Calculated properties

Formula & Symmetry & System & Method & Remark & Result & measured \\
\hline
ordered Mg$_{0.25}$Cd$_{0.75}$Se$_{0.25}$Te$_{0.75}$ & P3m1 & - & PBEsol+D3(BJ) & - & Debye temperature from elastic constants 159.6 K & - \\
SrCdAg$_{5}$ intermetallic & I$\bar{4}$m2 & - & PET-OMat-S (machine-learned potential) & - & C$_{44}$ 12.79 GPa; Poisson's ratio ν$_{H}$ in the Hill approximation 0.363; polycrystalline P-wave velocity 3.197 km s⁻¹; isotropic aggregate V$_{S}$ 1.483 km s⁻¹; Debye temperature from elastic constants 178.6 K & - \\
tin sulfide (SnS) & P3m1 & +0.75% equibiaxial strain in (0001) & HSE06 & - & computed bandgap 0.65 eV & unstrained SnS (phase not stated): band gap = 1.1 eV (indirect, bulk) \\
Mg$_{2}$NiAg intermetallic & Fm$\bar{3}$m & - & r2SCAN & - & formation energy from the elements -0.11 eV/atom & - \\
ScRhSi & P-62m & - & PBEsol+DMFT & - & long-time d-shell moment in the paramagnet (maximum over sites) 0.021 μ_B; largest instantaneous d-electron local moment 1.200 μ_B; mass enhancement m*/m 1.045 & - \\
MgRuGa & Pmmm & +1.6% biaxial strain in the (100) plane & SG4 & without LO-TO splitting & highest-frequency Γ mode without LO–TO splitting 310 cm-1 & - \\
B4NP3 & P3m1 & - & MACE-MPA-0 (machine-learned potential) & - & minimum optical phonon frequency ω$_{min}$ at the Γ point (imaginary modes negative) 145.9 cm-1 & - \\
RhNi2Al3 & P-3m1 & - & LDA & - & atomic volume 12.0 Å³/atom & - \\
HfCoP & P-6m2 & - & r2SCAN & - & minimum optical phonon frequency ω$_{min}$ at the Γ point (imaginary modes negative) 75.38 cm-1 & - \\
scandium copper silicide (ScCuSi) & P6$_{3}$/mmc & -1.6% equibiaxial strain in (0001) & PET-MAD-S 1.6 (machine-learned potential) & - & strain energy per atom 5.868 meV atom⁻¹; average of the two in-plane principal stresses (tension taken as positive) -3.783 GPa & - \\
ordered W$_{0.75}$Mo$_{0.25}$Se$_{2}$ & P$\bar{6}$m2 & - & rVV10 & - & atomic volume 21.4 Å³/atom & - \\
CaPd2GeSi & I4mm & - & LDA & - & DOS within ~0.2 eV of E$_{F}$ 0.515 states/eV per atom & - \\
Ta$_{2}$Ag intermetallic & P4/nmm & - & vdW-DF-cx & - & computed bandgap 0.00 eV & - \\
titanium molybdenum nitride (TiMoN) & P4/nmm & - & r²SCAN+D3(BJ) & - & DOS within ~0.4 eV of E$_{F}$ 0.520 states/eV per atom & - \\
alpha-AgGaO$_{2}$ & R$\bar{3}$m & uniaxial [0001] strain of -2% & r2SCAN & - & computed smallest direct gap 2.539 eV & unstrained AgGaO2 (β, cristobalite structure, Pna21): band gap = 2.18 eV \\
hafnium tantalum oxide (Hf$_{3}$TaO) & Pm$\bar{3}$m & - & HSE06 & - & DOS within ~0.2 eV of E$_{F}$ 0.342 states/eV per atom; G$_{H}$ 97.38 GPa; Hill Young's modulus E$_{H}$ 245.8 GPa; C$_{11}$ 254.1 GPa; C$_{12}$ 131.1 GPa; C$_{44}$ 132.5 GPa & - \\